Calculated properties

β-gallium sesquioxide (space group C2/m, no. 12), point defect Sr_{Ga}, charge +2, spin 3/2, on the Ga site with 6 O at a mean 2.00 Å, about Cs symmetry, nucleus: Ga with 4 O at 1.83 to 1.92 Å, 4.67 Å from the atom with the most spin, mean of 2 alike; PBEsol on HSE06 geometries (remark: a lower, rearranged state exists; a state with opposed spins is lower; the ground state is unsure; the isotropic part lacks core polarization); isotropic ⁶⁹Ga hyperfine coupling a: -14.8 MHz; axial ⁶⁹Ga hyperfine coupling b (A∥ = a + 2b): 0.30 MHz
wurtzite GaN (space group P63mc), In on Ga's site next to a vacancy of Ga, charge -1, spin 1, about Cs symmetry, nucleus: Ga with 4 N at 1.87 to 1.97 Å, 3.86 Å from the atom with the most spin; r²SCAN on HSE06 geometries (remark: the isotropic part lacks core polarization; in a test radical the isotropic part was over 25% off the all-electron value); isotropic ⁶⁹Ga hyperfine coupling a: -7.72 MHz; axial ⁶⁹Ga hyperfine coupling b (A∥ = a + 2b): 0.17 MHz